Simulation summary

## SiO₂(0001) (α-quartz) with a surface hydroxyl density of 9.7 nm⁻² in the form of geminal silanols, etch step (*O)2Si(OH)2 + HF(g) + H2O(g) → (*O)SiF(OH)2 + *OH + H2O(g) (HF breaking the Si-O back bond, with H2O as the proton's relay), 1.44 nm² cell
ωB97M-V//r2SCAN+rVV10 with a CCSD(T) cluster correction results
remark: r2SCAN+rVV10 missed its lab check on barriers; a better way to the gas may need less
overall barrier height with desorption, max(E_j − E_i) for state j after state i: 1.52 eV

## hydrogen diffusion toward the stepped Mo(321) surface from below, 1.8 H atoms/nm², from its most stable site up to 2.15 Å deep to that on the surface
BEEF-vdW on rescaled rev-vdW-DF2 geometries results
overall energy barrier without zero-point correction: 0.10 eV

## Si(100)-(2×1), with one F on each dimer atom, etch step (*Si)2(*SiF)Si• + Cl2(g) → (*Si)2(*SiF)SiCl + Cl(g) (the dangling bond taking Cl from Cl2), 1.18 nm² cell
RPBE//r2SCAN+rVV10 results
remark: r2SCAN+rVV10 missed its lab check on barriers; no saddle was found; other bonds change too; semilocal DFT tends to lower or remove radicals' barriers; the barrier from the intact adsorbed state is unknown; the path was followed in a higher electronic state
overall barrier height with desorption, max(E_j − E_i) for state j after state i: 1.35 eV

## C out-diffusion at the Al/Ni-terminated NiAl(110) surface, 1.4 C atoms/nm², from its most stable site 2.15 to 4.3 Å deep to that up to 2.15 Å deep
rev-vdW-DF2 results
remark: not checked against measurements; a whole plane shifted sideways, so it may depend on the slab's size
overall energy barrier without zero-point correction: 0.10 eV
ΔE_ZPE (transition state minus initial state): -0.04 eV
rate prefactor ν at 300 °C: 8.7e+12 s⁻¹

## O diffusion into the Ir(111) surface, 1.7 O atoms/nm², from its most stable site on the surface to that up to 2.15 Å deep
rev-vdW-DF2 results
overall energy barrier without zero-point correction: 3.04 eV
ΔE_ZPE (transition state minus initial state): 0.01 eV
rate prefactor ν at 300 °C: 4.3e+12 s⁻¹

## inward diffusion of H at the stepped Ru(10-15) surface, 1.0 H atoms/nm², from its most stable site on the surface to that up to 2.15 Å deep
BEEF-vdW on rescaled rev-vdW-DF2 geometries results
overall energy barrier without zero-point correction: 1.24 eV

## H out-diffusion at the Rh(111) surface, 1.8 H atoms/nm², from its most stable site up to 2.15 Å deep to that on the surface
rev-vdW-DF2 results
overall energy barrier without zero-point correction: 0.03 eV
ΔE_ZPE (transition state minus initial state): 0.02 eV
rate prefactor ν at 300 °C: 8.2e+12 s⁻¹

## β-Si₃N₄(0001) with mixed NH₂ (6.0 per nm²) and NH (6.0 per nm²) termination, reaction N-H* + SiH3(NSi2H6) → N-SiH2(NSi2H6)* + H2 (first ligand exchange), 1.50 nm² cell
HSE06-D3(BJ)//r2SCAN+rVV10 results
remark: r2SCAN+rVV10 missed its lab check on barriers; includes a rearrangement after desorption
overall kinetic barrier for reaction and desorption (largest cumulative climb between any state and a later one): 1.12 eV